elementary step SiHCl$_3$* → SiHCl$_2$* + Cl* on CoSi(100) (Co/Si termination, CO precoverage 3.4 nm⁻²), surface cell area 1.17 nm² by RPBE//rev-vdW-DF2 (remark: not checked against measurements; an adsorbed state may be short-lived) => reaction energy (each species adsorbed separately) -0.23 eV
clean monoclinic ZrO$_2$(-111) surface, ligand transfer O* + TiF4 → O-TiF3* + F*, which hands F to a top Zr atom (originally bonded to 6 O), 1.33 nm² surface cell by r2SCAN+rVV10 (remark: not checked against measurements; the ligand ends on another atom) => reaction energy (from the separated reactants to the product, at the best site found) -3.14 eV
OH-functionalized amorphous SiO$_2$ (4.1 groups/nm²), reaction O-H* + O-GeBr3* → (O)2GeBr2* + HBr (later ligand exchange; following O-H* + GeBr4 → O-GeBr3* + HBr; the grafted Ge is bonded to one O of the surface), 1.45 nm² supercell by HSE06-D3(BJ)//r2SCAN+rVV10 with a ωB97M-V cluster correction (remark: not checked against measurements; one patch of a glass that a learned potential made) => reaction energy (to the separated products) 0.97 eV, reaction energy (to the adsorbed products, before desorption) 0.74 eV, desorption energy of the gaseous product 0.23 eV
surface reaction CCCO_ads → C2_ads + CO_ads over Rh(100) by RPBE//rev-vdW-DF2 (remark: not checked against measurements) => reaction energy (each species adsorbed separately) -0.35 eV
elementary step CpHf(N(CH$_3$)$_2$)2* → CpHf(N(CH$_3$)$_2$)* + N(CH$_3$)$_2$* over HfN(100) with mixed Hf/N termination by r2SCAN+rVV10//rev-vdW-DF2 (remark: this method puts whole depositions too far uphill) => reaction energy (each species adsorbed separately) -0.01 eV
Ge(100)(2×1)-F, one F atop each dimer atom, etch step (*Ge)2(*GeF)GeF + F(g) → (*Ge)(*GeF)GeF2 + *Ge• (F• breaking the Ge-Ge back bond), 1.28 nm² surface cell by rev-vdW-DF2//r2SCAN+rVV10 (remark: not checked against measurements; a structure isn't fully relaxed; its electronic state is in doubt) => reaction energy (from the separated reactants to the product) -3.42 eV
Si$_{22}$C$_{22}$O$_{33}$H$_{66}$ supercell representing low-k OSG (SiCOH) with one terminal methyl per Si, reaction Si-CH3 + CH3OH → Si-OCH3 + CH4 of one molecule with one Si-CH3 bond, lowest value found among bonds of this type by r2SCAN on r2SCAN+rVV10 geometries (remark: the same calculation in r2SCAN+rVV10 missed its lab check on reaction energies; the glass is a bond-switching model) => reaction energy (from the free gas and the empty glass, with the by-product removed to the gas, negative if favourable) -1.32 eV
the reaction Al(CH3CH(CH2)CH3)3* + RuCl4* → Al(CH3CH(CH2)CH3)3Cl* + RuCl3* on Al-terminated RuAl(100) by optB88-vdW//rev-vdW-DF2 (remark: this method puts whole depositions too far uphill; a bond is so stretched that an adsorbate may be little more than its pieces) => reaction energy (each species adsorbed separately) -0.29 eV